When MgHg4Se4Te in I-4m2 is calculated with r2SCAN+SOC (remark: doubtful: it includes the strain energy of another functional's geometry), the formation energy is -0.49 eV per atom.

We ran TPSS on SrCuSi in P4/nmm and found that its volume is 21.6 Å³ per atom.

We ran DFT (r2SCAN) on In3GaP2Sb2 in C2 and found that its lowest optical phonon at the zone centre (negative if imaginary) is 54.49 cm⁻¹.

When Sr3Ca2ZnN3Cl3 in Cm is calculated with DFT (r2SCAN), the formation energy is -1.55 eV per atom.

We ran hybrid DFT (HSE06) on HfTi2SiO8 in Cmm2 (at 4.5 GPa) and found that its computed smallest direct gap is 3.430 eV.

When La2AgPt5Al4 in Cmmm is calculated with PET-OMat-S (machine-learned potential), the bulk modulus is 128 GPa.

We ran DFT (r2SCAN) on calcium gold silicide (Ca2Au3Si) in Pmm2 and found that its volume is 21.8 Å³ per atom.

We ran HISS on ordered In0.5Ga0.5As in Cm and found that its energy of mixing from InAs and GaAs in the P63mc structure is 10.79 meV/atom.

When GaAl6BN8 in P-4m2 is calculated with DFT (r2SCAN), the lattice constant a is 6.087 Å, the lattice constant c is 4.279 Å, the density is 3.713 g/cm³, the mean distance to the nearest neighbour is 1.802 Å, the shortest distance from Ga to its first shell of neighbours is 1.947 Å and the longest distance from Ga to its first shell of neighbours is 1.947 Å.

We ran hybrid DFT (HSE06) on cesium lithium bismuth antimonide (Cs2Li4BiSb) in Pmm2 and found that its lowest optical phonon at the zone centre (negative if imaginary) is 31.90 cm⁻¹.

We ran MS0 on Sb2PS2 in C2/m and found that its hole mass (harmonic mean over directions) is 0.387 m_e.

We ran r2SCAN+D3(BJ)-ATM on ordered Hg0.5Zn0.5Te in R3m and found that its computed band gap is 0.30 eV.